First-principles data

C7H6ClN5 (P2_1/c)
functional: r2SCAN+rVV10
electric field gradient (EFG) V_zz at chlorine nuclei: 35.8 ×10²¹ V/m²
η_Q(Cl): 0.10
Cl quadrupolar coupling magnitude: 70.6 MHz
max. NQR freq. (Cl): 35.4 MHz

MgHfZrIn (P4/nmm)
functional: r2SCAN
total DOS at the Fermi energy calculated with SOC: 0.67 per eV per atom

MnIr4Ga3 (I4/mmm)
functional: r2SCAN
remark: metallic, and in good metals electrons carry most of the heat
bulk/shear modulus ratio: 2.42
compressional wave velocity: 4.91 km/s
S-wave velocity V_S: 2.54 km/s
v_m: 2.84 km/s
Debye temperature θ_D: 352 K
minimum lattice contribution to the thermal conductivity: 0.96 W/m·K

EuMgPb2 (P4/mmm)
functional: r2SCAN
ε_2 at 0.5 eV excluding the intraband (Drude) term: 127
ε_2 at 0.75 eV excluding the intraband (Drude) term: 91
ε_2 at 1 eV excluding the intraband (Drude) term: 47
ε_2 at 1.25 eV excluding the intraband (Drude) term: 28
ε_2 at 1.5 eV excluding the intraband (Drude) term: 18
ε_2 at 2 eV excluding the intraband (Drude) term: 12